| crystal | space group | system | method | remark | defect formation energy [eV] |
|---|---|---|---|---|---|
| MoTiGe4 | C2/m | neutral V(Ge) center (next to 5 Ge, 3 Mo and 2 Ti), vs. pure elements, 36 atoms/cell | SOGGA | doubtful: it includes the strain energy of another functional's geometry | 2.77 |